DFT results

* 2H delafossite YCuO₂: MN15-L median energy of the optical transitions 6.649 eV
* caesium lead iodide (No. 63), +1.6% biaxial strain in the (001) plane: PBEsol median energy of the optical transitions 4.515 eV, energy relative to the unstrained cell 1.393 meV/atom, mean in-plane stress, positive in tension 0.313 GPa
* Ca₃Mg₂Cu₂As₄ (No. 164): LDA median energy of the optical transitions 2.910 eV
* Mg₂ZrTiO₆ (No. 146), +3% biaxial strain in the (11-20) plane, other dimensions held: r2SCAN median energy of the optical transitions 7.429 eV, energy relative to the unstrained cell 21.61 meV/atom, mean in-plane stress, positive in tension 10.35 GPa
* Lu2O3 (Cmcm), -1% biaxial strain in the (010) plane: r2SCAN median energy of the optical transitions 9.539 eV, energy relative to the unstrained cell 3.189 meV/atom, mean in-plane stress, positive in tension -3.427 GPa
* Zr₂PtS₆ (No. 162): mBJ median energy of the optical transitions 4.189 eV
* Ga2AlN2P (Imm2), +1% biaxial strain in the (010) plane: PBEsol median energy of the optical transitions 5.482 eV, energy relative to the unstrained cell 2.289 meV/atom, mean in-plane stress, positive in tension 2.734 GPa
* Ba₂CuInO₃S (No. 129), +4.5% shear strain between [110] and [001]: MN15 median energy of the optical transitions 9.685 eV
* NaGaTe2 (P-4m2), -0.5% biaxial strain in the (001) plane: PBEsol median energy of the optical transitions 4.075 eV, energy relative to the unstrained cell 0.339 meV/atom, mean in-plane stress, positive in tension -0.248 GPa
* CaSbO₃ (No. 148): r2SCAN median energy of the optical transitions 6.510 eV
* SrPbMgH6 (P3m1): optB86b-vdW median energy of the optical transitions 4.308 eV
* In₂Al₅P₆As (No. 160): LAK median energy of the optical transitions 5.261 eV